Computed values

At the r²SCAN level, LiCAF (LiCaAlF6) (space group P-31c, no. 163) shows a density ρ of 3.00 g/cm3, an energy above the convex hull of competing phases of -19 meV per atom and a cohesive energy (E_coh) of 5.26 eV/atom. Experiment gives LiCaAlF6 (P-31c) a density of 2.99 g/cm³ (trigonal, 300 K).
At the vdW-DF-cx level, MgAs2Te4 (space group R-3m, no. 166) shows a density ρ of 5.96 g/cm3 and an energy above the convex hull of competing phases of 30 meV per atom.